{"formula": "Sc8InS4 (110) surface", "sg": "#87", "xc": "r2SCAN", "γ_surf [J/m^2]": 1.08}
{"formula": "ordered Mg0.8Cd0.2Te (130) surface", "sg": "#82", "xc": "r2SCAN+rVV10", "γ_surf [J/m^2]": 0.53}
{"formula": "LuAu3O6", "sg": "#164", "xc": "r2SCAN", "ΔHf [eV/atom]": -1.04}
{"formula": "Co3Al2O6", "sg": "#12", "xc": "r2SCAN+U", "density [g/cc]": 5.18, "energy above the lowest-energy combination of other phases [meV per atom]": 122}
{"formula": "AlB2-type HfB2", "measured": "density = 11.2 g/cm³ (AlB2 type, X-ray density), cohesive energy = 494 kcal/mol (derived from formation enthalpy at 298 K)", "xc": "r2SCAN", "density [g/cc]": 11.21, "E_coh per atom [eV/atom]": 7.32, "electronic density of states at the Fermi level N(EF) [per eV per atom]": 0.088}
{"formula": "La3SmNi4", "sg": "P3m1", "case": "interstitial H", "xc": "r2SCAN", "remark": "4f moments left out", "E_bind (single H interstitial) [eV]": 0.98, "effective volume of one added hydrogen atom [Å3]": 1.1, "net cell magnetic moment change ΔM for one added H atom [μ_B]": -0.27}
{"formula": "MgWN2", "sg": "#187", "xc": "HSE06", "calculated band gap [eV]": 0.57}
{"formula": "Zn2AlPN4 (103) surface", "sg": "#82", "xc": "r2SCAN", "remark": "may be polar", "γ_surf [J/m^2]": 2.68}
{"formula": "orthorhombic GeS", "measured": "band gap = 1.6 eV", "xc": "HSE06", "calculated band gap [eV]": 1.61}
{"formula": "Ti6NiPd", "sg": "#210", "xc": "r2SCAN", "volume [Å³/atom]": 15.5}
{"formula": "Sn4As3", "sg": "#166", "xc": "r2SCAN+rVV10", "total magnetic moment per atom [μ_B/atom]": 0.00}
{"formula": "Dy7O9F3 (0001) surface", "sg": "#146", "xc": "r2SCAN", "γ_surf [J/m^2]": 1.00}
{"formula": "ZnO", "sg": "Cmmm", "case": "(110) surface", "xc": "r2SCAN", "γ_surf [J/m^2]": 0.83}
{"formula": "Pd6SnSi2 (11-21) surface", "sg": "#174", "xc": "r2SCAN", "E_ads(O) from r2SCAN [eV]": 0.17, "DFT-r2SCAN CO adsorption energy [eV]": -1.40, "r²SCAN adsorption energy difference ΔE_O − ΔE_CO [eV]": 1.56}
{"formula": "Co8(TeO4)(SO4)7", "sg": "#35", "xc": "r2SCAN+U", "ΔHf [eV/atom]": -1.48}
{"formula": "KBa4LaIn4O12 (010) surface", "sg": "#65", "case": "slab: large", "xc": "the study of adsorption in HSE06 (starting from r2SCAN's structures)", "CO adsorption energy (HSE06) [eV]": -0.63}
{"formula": "Cs2La2AsS2", "sg": "#166", "xc": "optB86b-vdW", "total magnetic moment per atom [μ_B/atom]": 0.00}
{"formula": "triclinic CuWO4", "sg": "#2", "case": "element: O", "xc": "r2SCAN+U", "E_f(V_O) at the surface [eV]": 2.78}
{"formula": "CaRh4As2", "sg": "P42/mnm", "xc": "r2SCAN", "total magnetic moment per atom [μ_B/atom]": 0.00}
{"formula": "W(N3)6", "sg": "P-3", "case": "(10-11) surface", "xc": "r2SCAN+rVV10", "remark": "perhaps lowered by a distortion", "γ_surf [J/m^2]": 0.14}
{"formula": "MoHg7P13", "sg": "#147", "xc": "r2SCAN+rVV10", "remark": "the magnetic order is undecided", "maximum local moment m_max [μ_B]": 1.94, "magnetisation μ0M [T]": 0.08, "energy gain of the FM state over the most stable alternative spin configuration [meV per magnetic atom]": 0.0}
{"formula": "Ba2In2Te3", "sg": "#199", "xc": "HSE06", "calculated direct gap Eg^dir [eV]": 1.57, "calculated Eg (with SOC) [eV]": 1.30}
{"formula": "LuZrCo2Si2 (10-1) surface", "sg": "#11", "case": "spin-unpolarized", "xc": "PBEsol", "γ_surf [J/m^2]": 1.79}
{"formula": "RbCuZnTe2", "sg": "#119", "case": "point defect H_i", "xc": "the study of a defect (r2SCAN, against HSE06's band edges)", "formation energy of the defect with the Fermi level at mid-gap, under growth conditions that favour it [eV]": 1.93, "H⁺ interstitial formation energy at the valence band edge [eV]": 1.01}